First-principles data

According to HSE06 (relaxed in HSE06), a water molecule taken up intact or as two OH groups by an amorphous oxide of indium, gallium and zinc in the atomic ratio 1:3:6 (at a site beside a void where it rests at charge 0 as two hydroxyls, with O bonded to Ga at 1.86 Å, Ga at 1.90 Å, and O bonded to Zn at 1.97 Å, Zn at 2.04 Å, Zn at 2.07 Å, Fermi level at the conduction band minimum, against water vapour) (remark: a learned potential made the glass; not checked against measurements, and a related check on crystals missed; without dispersion; one site in one model) has a defect formation energy E^f[X^q] for q = 0 of -1.54 eV.

According to HISS, model 2 of the a-SiO2/a-InGaZnO4 interface with a nearby O vacancy and added F (0.5 Å into the amorphous InGaZnO4 from interface 2) (remark: one site in one model; not checked against measurements) has an energy required to remove the F atom to a free neutral atom at fixed defect charge +1 of 6.94 eV.

According to B2GP-PLYP-D3(BJ)//ωB97X-D3(BJ), the gas-phase dissociative ionization e⁻ + SnMe3(OCH2CF3) → SnMe2(OCH2CF3) + CH3⁺ + 2 e⁻ (remark: not checked against measurements) has an Eth (thermochemical, 0 K) of 12.68 eV.

At the r2SCAN+rVV10 level, a rearranged form of hydroxylated hexagonal La2O3(0001), with OH, after adsorbing 0.8 HCl per nm² (1.20 nm² cell) shows a q_Cl from Bader charge analysis, averaged over added Cl with 1 La in the first coordination shell of -0.79 e and a mean bonded Cl-La interatomic distance, added Cl attached to 1 La of 2.979 Å.

At the DD-PBE0 on HSE06 geometries level, a vacancy of In in zinc-blende InP [F-43m] (charge -2, spin 1/2, about C3v symmetry, nucleus: P with 4 In at 2.56 to 2.58 Å, 4.08 Å from the atom with the most spin, mean of 3 alike) (remark: the isotropic part lacks core polarization) shows an isotropic ³¹P hyperfine coupling constant of 30.3 MHz and a dipolar ³¹P hyperfine coupling T (A∥ = A_iso + 2T) of 15.9 MHz.

At the one-shot HSE06 on r2SCAN+rVV10 orbitals and geometries level, a free-standing (111) film of 5 cation layers cut from cubic P-43m HfO2 (at -1.5% biaxial strain, bare, held to its symmetry) (remark: this method missed its lab check; keeps its phase only while its symmetry is held; the k-mesh can miss a band edge) shows an IP (bulk VBM, P⁺ surface) of 8.46 eV and a bulk-referenced IP on the negative side of the polarization of 8.54 eV.

According to r²SCAN, an O atom (of a hydroxyl; neighbours Zn at 2.05 Å (which has 4 O), In at 2.11 Å (4 O); H at 0.977 Å; 0.98 Å from the defect) at an O vacancy holding two H (charge +2; as one H on metal and a hydroxyl; the missing O was bonded to 4 In; nearest metals In at 1.9 Å, In at 2.2 Å, In at 2.3 Å, In at 2.3 Å and Zn at 3.5 Å) in amorphous ternary oxide containing indium and zinc in a mole ratio of 1 to 1 (remark: such values missed their lab check; a learned potential made the glass; the sign means little, as η is near 1) has a C_Q(¹⁷O) of -5.76 MHz and a ηQ of 0.94.

At the r²SCAN level, an O atom (neighbours Ga at 1.88 Å (which has 5 O), Ga at 2.02 Å (6 O), In at 2.17 Å (6 O), In at 2.33 Å (6 O); 2.68 Å from the defect) at an O vacancy (charge +2; the missing O was bonded to 1 In and 2 Ga; nearest metals Ga at 2.1 Å, In at 2.1 Å, Ga at 2.2 Å, Ga at 2.6 Å and Ga at 3.4 Å) in amorphous In-Ga oxide (In:Ga = 1:2) (remark: not checked against measurements; a learned potential made the glass; includes a lasting rearrangement of the glass; without the cell's charged background, about 0.2 eV higher per unit of positive charge; with the core hole its sign may differ) shows an initial-state chemical shift of the O 1s binding energy from its mean in the defect-free film of 0.34 eV and an initial-state O 1s core-level binding energy shift relative to the same atom in the defect-free structure of 0.88 eV.

At the r2SCAN-D4//ωB97X-D3(BJ) level, the gas-phase dissociative electron attachment e⁻ + GeCl2(OMe) → GeCl2⁻ + OCH3 (remark: not checked against measurements) shows an Eth (thermochemical, 0 K) of 0.17 eV.

At the DFT-LDA level, Al-doped ferroelectric orthorhombic HfO2 (Pca2_1) with 12.5% of the cations substituted, the dopants clustered on neighboring sites and charge-compensating vacancies on 3.12% of the O sites (stress-free, Hf28Al4O62 cell) (remark: not checked against measurements) shows an average high-frequency dielectric constant ε∞ of 4.91.

At the GGA-PBEsol level, fcc Cu asymmetric Σ75 grain boundary (3 -4 0)/(2 -11 10) (52.2°) with interstitial F (site ranked 2 of 62 from the most stable by a learned potential, 1.04 solute atoms per nm²) (remark: not checked against measurements; the solute changed the boundary's structure) shows a solute energy relative to that at its most favourable site in bulk Cu (negative values indicate a segregation tendency) of -1.09 eV.

According to optB88-vdW//rev-vdW-DF2, cyclo[CH2CH2CH2CH2CH2CH2] adsorbed on Si-terminated Mo3Si(110) (remark: the same calculation in rev-vdW-DF2 missed its lab check on binding energies) has a harmonic ΔG_ads at 200 °C, 10 Pa of 0.50 eV, a harmonic ΔG_ads at 300 °C, 10 Pa of 0.72 eV and a harmonic ΔG_ads at 400 °C, 10 Pa of 0.95 eV.